DFT results

DFT (PBEsol) predicts that defect-free fcc Cu (pulled normal to (321) at 0 K with the lateral lattice held and no shear, in its smallest cell, which allows no slip, tension positive) has an axial stress at an applied strain of 0% of 0.5 GPa, an axial stress at an applied strain of 3% of 7.3 GPa, an axial stress at an applied strain of 6% of 12.3 GPa, an axial stress at an applied strain of 9% of 16.1 GPa, an axial stress at an applied strain of 12% of 19.0 GPa and an axial stress at an applied strain of 15% of 20.9 GPa.